Calculated properties

Compound; System; Functional; Remark; Result
free-standing (0001) La2O3 slab (hexagonal, P-3m1) comprising 4 cation layers; Miller-indexed on a 3.9 × 3.9 × 6.1 Å cell, 2×2 surface supercell, 1 × (1 O → 2 Cl) on each face per 53 Å² cell; r²SCAN on r²SCAN+rVV10 geometries; "not checked against measurements; the film left that phase as it relaxed, and what it became depends on the search"; "area-normalized excess energy ΔE/2A (average of both faces, relative to the crystal and free HCl and H2O at 0 K) 0.022 J/m2; energy relative to the bulk hexagonal (P-3m1) phase and free HCl and H2O at 0 K 9.3 meV per cation; ΔE per O → 2 Cl exchange vs. the bare slab (HCl in, H2O out, negative if favorable) -2.565 eV; magnitude of the vacuum potential step across the slab 0.00 eV"
isolated slab with 8 metal-atom layers built from bulk ferroelectric Pca21 Hf0.5Zr0.5O2 in the (101) orientation; polarization along c, alternating Hf and Zr planes, 1 O replaced by NH per 37 Å² cell on each surface; one-shot HSE06 on r²SCAN+rVV10 orbitals and geometries; "not checked against measurements; includes the effect of the field from its faces' net charge; it may have no barrier to the lower form; only metastable"; "area-normalized excess energy ΔE/2A (average of both faces, relative to the crystal and free NH3 and H2O at 0 K) 2.201 J/m2; formation energy relative to bulk monoclinic P21/c and gas-phase NH3 and H2O at 0 K 698.2 meV per cation"
unsupported 5-cation-layer ZrO2 (111) slab cleaved from the cubic Fm-3m phase; 2 × (O → 2 F) per face per cell, cell area 45 Å²; one-shot HSE06 on r²SCAN+rVV10 orbitals and geometries; "not checked against measurements; the film left that phase as it relaxed, and what it became depends on the search"; "area-normalized excess energy ΔE/2A (average of both faces, relative to the crystal and free HF and H2O at 0 K) -0.653 J/m2; formation energy relative to bulk monoclinic P21/c and gas-phase HF and H2O at 0 K -7.6 meV per cation"
free-standing wurtzite (P6_3mc) GaN(0001) slab with 6 cation layers; adsorption of OH⁻ at the positive polar face and H⁺ at the opposite face, each at an areal density of 2 per 35 Å², 2×2 cell; r²SCAN+rVV10; "not checked against measurements; unsure, as the film's gap is nearly or fully closed in r2SCAN+rVV10; includes the effect of the field from its faces' net charge"; "surface excess energy per unit area relative to the parent crystal and gaseous H2O at 0 K, averaged over both sides 1.205 J/m2; relative energy (bulk P63mc wurtzite plus free H2O at 0 K set to zero) 220.3 meV per cation; H2O uptake energy of the bare film, normalised to the number of charge pairs placed on its faces (negative if favourable) -5.045 eV"